Calculations on CaMnSiO₄ in Cmcm with r²SCAN+U yield an electrons per atom (filled shells, Mn 3d) of 5.2, a band centre from the valence band top (filled shells, Mn 3d) of -2.31 eV, an electrons per atom (filled shells, Si 3p) of 0.9, a band centre from the valence band top (filled shells, Si 3p) of -4.64 eV, an electrons per atom (filled shells, O 2p) of 5.2 and a band centre from the valence band top (filled shells, O 2p) of -3.08 eV.